DFT results

crystal; system; theory; remark; result
stack of α-In2Se3-type Ga2Se3 (fourfold side down), α-In2Se3-type Ga2Se3 (fourfold side up) and α-In2Se3-type Ga2Se3 (fourfold side up) (bottom to top) in AbBcA BaCcB CbAaC stacking; sites labeled bottom to top, uppercase for anions and lowercase for cations; r²SCAN+rVV10; not checked against measurements; calculated band gap 0.20 eV
niobium- and nitrogen-doped tetragonal HfO2 (space group P42/nmc) with Nb on 3.12% of the cation sites and N on 1.56% of the anion sites; no applied stress, one SQS realization with cell contents Hf31NbO63N; PBEsol; not checked against measurements; calculated band gap (counting any defect levels) 3.47 eV
La-doped zinc-blende GaN (4.17% of cations replaced); no applied stress, one SQS realization with cell contents Ga46La2N48; HSE06 on r²SCAN+rVV10 geometries; this method missed its lab check; calculated band gap (counting any defect levels) 2.99 eV
Sr/Ta co-substituted anatase TiO2 with 1 Sr and 2 Ta on the Ti sublattice per 8 f.u.; lowest in energy of the arrangements tried, cell shape and volume relaxed, space group P1; HSE06 on r²SCAN+rVV10 geometries; not checked against measurements; calculated band gap 3.68 eV
Y- and F-doped o-HfO2 (Pca2₁), Y on 12.5% of cation sites and F on 6.25% of anion sites; zero stress, single Hf28Y4O60F4 SQS, homogeneous polarization switching via Pbcm, O ions crossing the cation planes; HSE06 on r²SCAN+rVV10 geometries; -; calculated band gap (at the transition state) 5.78 eV
tantalum- and nitrogen-doped tetragonal HfO2 (space group P42/nmc) with Ta on 3.12% of the cation sites and N on 1.56% of the anion sites; no applied stress, one SQS realization with cell contents Hf31TaO63N; r2SCAN; "not checked against measurements; the tetragonal cell is distorted, and is tetragonal only on average"; calculated band gap (counting any defect levels) 4.46 eV
rutile TiO2 with 5 Ti replaced by Zr in a supercell of 8 formula units; one quasi-random cell, stress-free, space group Imm2; HSE06 on r²SCAN+rVV10 geometries; not checked against measurements; calculated band gap 4.15 eV
layered hexagonal AlN alloyed with Sc (41.7% of the cation sublattice), flat layers imposed; in-plane lattice fixed to that of wurtzite (0001) at +1% biaxial strain, one Al28Sc20N48 special quasirandom structure; HSE06 on r²SCAN+rVV10 geometries; this method missed its lab check; calculated band gap (counting any defect levels) 2.31 eV
monoclinic P21/c ZrO2 with uncompensated V_O on 3.12% of the O sites; clamping: polar-phase (001) plane at +2% biaxial strain, orientation: lowest in energy for this phase, cell: Zr32O62; HSE06 on r²SCAN+rVV10 geometries; not checked against measurements; calculated band gap (counting any defect levels) 1.58 eV
Y-doped wurtzite GaN with Y on 4.17% of cation sites; no applied stress, one SQS realization with cell contents Ga46Y2N48; HSE06; this method missed its lab check; calculated band gap (counting any defect levels) 3.22 eV
(Ca, Ti)-codoped GaN in the rocksalt structure (12.5% and 12.5% of cation sites, respectively); no applied stress, one SQS realization with cell contents Ga36Ca6Ti6N48; HSE06 on r²SCAN+rVV10 geometries; this method missed its lab check; calculated band gap (counting any defect levels) 3.01 eV
TiO2 (anatase, 24 f.u.) with 2 of the Ti sites occupied by Sc and 1 of the O sites vacant; lowest-energy config. found, stress = 0, s.g. Pmm2; LDA; not checked against measurements; calculated band gap 2.21 eV
antipolar orthorhombic (Pbca) ZrO2 with Ba on 3.12% of the cation sites and compensating vacancies on 1.56% of the O sites; clamped to the polar phase's (001) plane at 0% biaxial strain, in its own lowest orientation, one quasi-random Zr31BaO63 cell; PBEsol; not checked against measurements; calculated band gap (counting any defect levels) 3.71 eV
van der Waals stack of two oppositely oriented SnS2 monolayers in the AbC AcB arrangement; at 1 GPa vertical pressure, sites listed from the bottom up, capitals for anions; rev-vdW-DF2; not checked against measurements; calculated band gap 1.33 eV
layered hexagonal ZnO alloyed with Mg (50% of the cation sublattice), flat layers imposed; no applied stress, one SQS realization with cell contents Zn24Mg24O48; LDA; the same calculation in HSE06 missed its lab check; calculated band gap (counting any defect levels) 1.76 eV
Mg/Hf co-substituted wurtzite GaN with cation-site fractions of 8.33% Mg and 8.33% Hf; no applied stress, one SQS realization with cell contents Ga40Mg4Hf4N48; HSE06 on r²SCAN+rVV10 geometries; this method missed its lab check; calculated band gap (counting any defect levels) 3.11 eV
a parallel bilayer of HfS2 on GaS in AbbA CaB stacking; sites lettered from the bottom, anions in capitals, strained to a common lattice; HSE06 on r²SCAN+rVV10 geometries; not checked against measurements; calculated band gap 1.65 eV
Sc,Ta-codoped polar orthorhombic ZrO2 (Pca2₁) with 3.12% Sc and 3.12% Ta on the cation sites; zero stress, single Zr30ScTaO64 SQS cell, homogeneous polarization switching with polar and spacer layers interchanged; HSE06 on r²SCAN+rVV10 geometries; another path to the same state is lower; calculated band gap (at the transition state) 5.84 eV
P42/nmc Hf0.5Zr0.5O2 containing 3.12% uncompensated V_O per O site; epitaxial constraint: polar phase (111), biaxial strain +2%, orientation of lowest energy for this phase, 1 SQS, Hf16Zr16O62; PBEsol; "not checked against measurements; the tetragonal cell is distorted, and is tetragonal only on average; the atoms moved further after the cell was relaxed, which leaves some stress"; calculated band gap (counting any defect levels) 0.95 eV
wurtzite-phase ZnS; at its own relaxed lattice constants; LDA; the same calculation in HSE06 missed its lab check; calculated band gap 2.19 eV
RP-type layered perovskite Sr3Ti2O7; (001)-oriented film under -1% biaxial strain, space group I4/mmm; r²SCAN+rVV10; not checked against measurements; calculated band gap 2.42 eV
R-stacked bilayer of trigonal prismatic MoS2 with the top-layer anions directly above the bottom-layer metal atoms; -4% equibiaxial strain, bottom-up stacking notation, uppercase anions; HSE06 on r²SCAN+rVV10 geometries; not checked against measurements; calculated band gap 2.11 eV
wurtzite Zn0.67Mg0.33O with tin substituted on 4.17% of cation sites and a compensating cation-vacancy concentration of 4.17% of cation sites; no applied stress, one SQS realization with cell contents Zn28Mg16Sn2O48; LDA; the same calculation in HSE06 missed its lab check; calculated band gap (counting any defect levels) 1.35 eV
tetragonal P42/nmc ZrO2 with Ca and Ta substituting 3.12% and 6.25% of the cations, respectively; no applied stress, one SQS realization with cell contents Zr29Ta2CaO64; PBEsol; not checked against measurements; calculated band gap (counting any defect levels) 3.89 eV